CsCl-type NiAl(110) with one Cl adatom per surface cell, surface area per cell: 93 Å² | r2SCAN + Boltzmann transport (remark: this method missed its lab check on pure metals) | diffuseness 1 - p of electron scattering (share of drift momentum lost, 0 if specular) 0.421 | added resistivity times thickness per surface of a thick film (averaged over current directions) 5.83 μΩ cm nm | added resistivity times thickness per surface of a thick film (current along [001]) 5.00 μΩ cm nm | added resistivity times thickness per surface of a thick film (current along [1-10]) 6.65 μΩ cm nm | diffuse-scattering cross-section per defect 20.1 Å² | rise in resistivity times thickness over the clean surface's, scaled to one defect per nm² 2.78 μΩ cm nm
bcc Mo(100) with one adsorbed Mo atom per cell, surface area per cell: 159 Å² | r2SCAN + Boltzmann transport (remark: this method missed its lab check; the bare face reconstructs in this cell) | diffuseness 1 - p of electron scattering (share of drift momentum lost, 0 if specular) 0.728 | added resistivity times thickness per surface of a thick film 9.31 μΩ cm nm | diffuse-scattering cross-section per defect 14.9 Å² | rise in resistivity times thickness over the clean surface's, scaled to one defect per nm² 1.91 μΩ cm nm